Calculated properties

TaNbO₅ (No. 26), O-site N (next to 1 Nb and 2 Ta), 1 in 20 / HSE06@PBE (remark: doubtful) / computed widest gap near the Fermi level 2.162 eV
cubic SrTiO₃, Ti-site In, 25% In / PBE0 / computed widest gap near the Fermi level 3.992 eV / computed gap between filled and empty levels 0.000 eV; vs experiment: undoped SrTiO3 (Pm-3m): band gap 3.2 eV (298 K)
ordered W₀.₅Mo₀.₅Se₁.₅Te₀.₅ (No. 156), Se-site S (site 1 of 3), 1 in 12 / PBE0@PBE / computed widest gap near the Fermi level 1.734 eV / computed gap between filled and empty levels 1.734 eV
InGa₂Al₃N₆ (No. 6), N-site As (next to 1 Al, 1 Ga and 2 In), 1 in 12 / LAK / computed widest gap near the Fermi level 0.570 eV / computed gap between filled and empty levels 0.570 eV
K₃Au₃Sb₂ (No. 166), Au-site Cd, 1 in 12 / B3LYP / computed widest gap near the Fermi level 1.084 eV / computed gap between filled and empty levels 0.386 eV / net spin moment of the cell 1 μB / largest spin moment on one atom 0.039 μB
ScIn₃O₆ (No. 146), Sc-site Ca, 1 in 4 / LDA / computed widest gap near the Fermi level 2.241 eV / computed gap between filled and empty levels 0.000 eV
ZrSn₂SSe₅ (No. 156) / HSE06 / computed widest gap near the Fermi level 1.087 eV / computed gap between filled and empty levels 1.087 eV
Sb₂S₃, sheet, under -0.5% of biaxial strain in its plane / HSEsol / computed widest gap near the Fermi level 1.091 eV / computed gap between filled and empty levels 1.091 eV
SiGe3N4O2 (P1), neutral Ge vacancy (site 3 of 3), 30-atom cell / r2SCAN / computed widest gap near the Fermi level 2.045 eV
TiSiO₄ (No. 30), neutral O vacancy (next to 1 Si and 2 Ti), 24-atom cell / PBE / computed widest gap near the Fermi level 1.412 eV / computed gap between filled and empty levels 0.715 eV
3C-SiC (No. 216) / r2SCAN / computed widest gap near the Fermi level 1.724 eV / computed gap between filled and empty levels 1.724 eV; vs experiment: band gap 2.2 eV (3C, 298 K)
BaSrZr2O6 (I-42m), Hf substituting for Zr, 1 in 8 / HSEsol / computed widest gap near the Fermi level 5.002 eV / computed gap between filled and empty levels 5.002 eV
ordered Zr₀.₅Ti₀.₅PtSn (No. 160) / HSE06 / computed widest gap near the Fermi level 1.308 eV / computed gap between filled and empty levels 1.308 eV
ordered Cs₀.₅Rb₀.₅O (No. 44) / HSE06@PBE / computed widest gap near the Fermi level 3.422 eV / computed gap between filled and empty levels 3.422 eV
ordered WS₁.₇₅Se₀.₂₅ (No. 156), S-site I (site 1 of 7), 1 in 28 / r2SCAN+rVV10 / computed widest gap near the Fermi level 0.324 eV / computed gap between filled and empty levels 0.000 eV
GeSi3O8 (C2), neutral Si vacancy (site 1 of 2), 24-atom cell / PBEsol / computed widest gap near the Fermi level 2.691 eV / computed gap between filled and empty levels 0.847 eV